A neutral O vacancy (4-fold site) in Ba2YZrO6 in C2/m (30-atom cell) was studied in DFT (r2SCAN), where its average outward displacement of the defect's nearest neighbors equals 0.150 Å and its maximum host-atom displacement Δr_max equals 0.636 Å.
Vac_O^× (2-fold site) in BaPbHf2O6 in Amm2, no. 38 (30 atoms per supercell) was studied in hybrid DFT (HSE06), where its average outward displacement of the defect's nearest neighbors equals 0.061 Å and its maximum host-atom displacement Δr_max equals 0.819 Å.
Within DFT (r2SCAN), Vac_Si^× (site 7 of 8) in GeSi4C2 in Cm, no. 8 (42 atoms per supercell) is found to have an average outward displacement of the defect's nearest neighbors of 0.472 Å and a maximum host-atom displacement Δr_max of 1.520 Å.
Within DFT (r2SCAN), Vac_Ir^× (site 1 of 3) in RuIr3 in C2/m, no. 12 (32 atoms per supercell) is found to have an average outward displacement of the defect's nearest neighbors of -0.019 Å and a maximum host-atom displacement Δr_max of 0.036 Å.
Within DFT (r2SCAN), a neutral In vacancy in IrZnIn2 in P63/mmc (32-atom cell) is found to have an average outward displacement of the defect's nearest neighbors of -0.185 Å and a maximum host-atom displacement Δr_max of 0.641 Å.
Vac_Bi^× in K4Ag2SbBi in Amm2, no. 38 (32 atoms per supercell) was studied in DFT (r2SCAN), where its average outward displacement of the defect's nearest neighbors equals -0.088 Å and its maximum host-atom displacement Δr_max equals 0.273 Å.
A neutral O vacancy (site 4 of 4) in BaNpP2O8 in C2/c (48-atom cell) was studied in DFT-PBEsol, where its average outward displacement of the defect's nearest neighbors equals -0.133 Å and its maximum host-atom displacement Δr_max equals 0.151 Å.
Vac_Se^× (4-fold site) in YSnSe2O in P4/nmm, no. 129 (30 atoms per supercell) was studied in r²SCAN+D3(BJ), where its average outward displacement of the defect's nearest neighbors equals 0.062 Å and its maximum host-atom displacement Δr_max equals 0.905 Å.
Vac_Pd^× (site 2 of 5) in Pd12Zn3Bi in P4/mmm, no. 123 (32 atoms per supercell) was studied in DFT (r2SCAN), where its average outward displacement of the defect's nearest neighbors equals -0.028 Å and its maximum host-atom displacement Δr_max equals 0.052 Å.
A neutral Ti vacancy (site 1 of 2) in Cu2Ti3O8 in C2/m (26-atom cell) was studied in DFT (r2SCAN) (remark: not the ground state), where its average outward displacement of the defect's nearest neighbors equals 0.165 Å and its maximum host-atom displacement Δr_max equals 0.288 Å.
A neutral In vacancy (site 2 of 3) in In7AlP8 in Fmm2 (32-atom cell) was studied in DFT (r2SCAN), where its average outward displacement of the defect's nearest neighbors equals -0.207 Å and its maximum host-atom displacement Δr_max equals 0.282 Å.
Within hybrid DFT (HSE06), a neutral Ga-on-B antisite in InGaB2N4 in I-42m (72-atom cell) is found to have an average outward displacement of the defect's nearest neighbors of 0.296 Å and a maximum host-atom displacement Δr_max of 0.297 Å.
Within DFT (r2SCAN), a neutral Nb vacancy in Nb4Pt5Ge5 in P1 (28-atom cell) is found to have an average outward displacement of the defect's nearest neighbors of -0.053 Å and a maximum host-atom displacement Δr_max of 0.150 Å.
Within DFT (r2SCAN), Ni_Fe^× (next to 6 Ni and 6 Pt) in Fe3Pt4Ni5 in P-4m2, no. 115 (48 atoms per supercell) is found to have an average outward displacement of the defect's nearest neighbors of -0.001 Å and a maximum host-atom displacement Δr_max of 0.025 Å.
Within r²SCAN+rVV10, Vac_S^× (next to 3 W) in NbW3S4Se4 in P-6m2, no. 187 (36 atoms per supercell) is found to have an average outward displacement of the defect's nearest neighbors of -0.019 Å and a maximum host-atom displacement Δr_max of 0.029 Å.
Ti_Ru^× (next to 1 Nb and 7 Ti) in Ti5NbRu6 in Immm, no. 71 (24 atoms per supercell) was studied in DFT (r2SCAN), where its average outward displacement of the defect's nearest neighbors equals 0.020 Å and its maximum host-atom displacement Δr_max equals 0.033 Å.
Within DFT (r2SCAN), Vac_Sb^× (next to 2 Al and 2 In) in ordered In0.5Al0.5As0.5Sb0.5 in Pm, no. 6 (24 atoms per supercell) is found to have an average outward displacement of the defect's nearest neighbors of -0.135 Å and a maximum host-atom displacement Δr_max of 0.832 Å.
A neutral Hg vacancy in NiHgF6 in R-3 (32-atom cell) was studied in DFT (r2SCAN), where its average outward displacement of the defect's nearest neighbors equals 0.025 Å and its maximum host-atom displacement Δr_max equals 0.054 Å.
Within DFT (r2SCAN), As_Ga^× (site 6 of 8) in ordered GaP0.25As0.375Sb0.375 in Pm, no. 6 (32 atoms per supercell) is found to have an average outward displacement of the defect's nearest neighbors of 0.113 Å and a maximum host-atom displacement Δr_max of 0.259 Å.
Within DFT (r2SCAN), Vac_S^× (site 1 of 2) in ordered Hg0.2Zn0.8S0.4Te0.6 in R3m, no. 160 (40 atoms per supercell) is found to have an average outward displacement of the defect's nearest neighbors of -0.093 Å and a maximum host-atom displacement Δr_max of 0.898 Å.
A neutral Te vacancy (site 4 of 7) in ScGeSb3Te7 in P3m1 (36-atom cell) was studied in r²SCAN+rVV10, where its average outward displacement of the defect's nearest neighbors equals -0.006 Å and its maximum host-atom displacement Δr_max equals 0.654 Å.
Within r²SCAN+D3(BJ), a neutral Sn vacancy (site 4 of 4) in MgCdSn4O6 in Cm (36-atom cell) is found to have an average outward displacement of the defect's nearest neighbors of 0.279 Å and a maximum host-atom displacement Δr_max of 0.950 Å.
Al_Nb^× (site 2 of 2) in Ti3Nb2Ru6Al in Pmm2, no. 25 (24 atoms per supercell) was studied in DFT (r2SCAN), where its average outward displacement of the defect's nearest neighbors equals -0.002 Å and its maximum host-atom displacement Δr_max equals 0.087 Å.
A neutral Zn vacancy in BaZnAl3 in I4mm (45-atom cell) was studied in DFT (r2SCAN), where its average outward displacement of the defect's nearest neighbors equals 0.097 Å and its maximum host-atom displacement Δr_max equals 0.348 Å.
Within DFT (r2SCAN), a neutral O vacancy (site 4 of 6) in CdZnO2 in P3m1 (36-atom cell) is found to have an average outward displacement of the defect's nearest neighbors of -0.106 Å and a maximum host-atom displacement Δr_max of 0.357 Å.
In_Sr^× in SrCuInS3 in Cmcm, no. 63 (36 atoms per supercell) was studied in DFT-PBEsol, where its average outward displacement of the defect's nearest neighbors equals 0.004 Å and its maximum host-atom displacement Δr_max equals 0.163 Å.
Vac_Pd^× (site 4 of 4) in Ti2NbPd9 in P4/mmm, no. 123 (48 atoms per supercell) was studied in DFT (r2SCAN), where its average outward displacement of the defect's nearest neighbors equals -0.048 Å and its maximum host-atom displacement Δr_max equals 0.082 Å.
Within DFT-PBEsol, Vac_Pt^× (site 1 of 2) in NpPt3 in P63/mmc, no. 194 (32 atoms per supercell) is found to have an average outward displacement of the defect's nearest neighbors of -0.035 Å and a maximum host-atom displacement Δr_max of 0.151 Å.
Within DFT (r2SCAN), Al_Sc^× in ScTiAl6 in P4/mmm, no. 123 (32 atoms per supercell) is found to have an average outward displacement of the defect's nearest neighbors of -0.044 Å and a maximum host-atom displacement Δr_max of 0.064 Å.
Within r²SCAN+D3(BJ), Te_Nb^× in 2H-niobium(IV) telluride in P63/mmc, no. 194 (24 atoms per supercell) is found to have an average outward displacement of the defect's nearest neighbors of 0.180 Å and a maximum host-atom displacement Δr_max of 0.280 Å.
Vac_Cd^× (next to 4 Te) in Cd3Hg3S2Te4 in Pm, no. 6 (24 atoms per supercell) was studied in DFT (r2SCAN), where its average outward displacement of the defect's nearest neighbors equals -0.273 Å and its maximum host-atom displacement Δr_max equals 0.307 Å.
Within r²SCAN+D3(BJ), Bi_In^× (site 1 of 3) in BiIn3Sb2Te9 in P1, no. 1 (30 atoms per supercell) is found to have an average outward displacement of the defect's nearest neighbors of 0.110 Å and a maximum host-atom displacement Δr_max of 0.147 Å.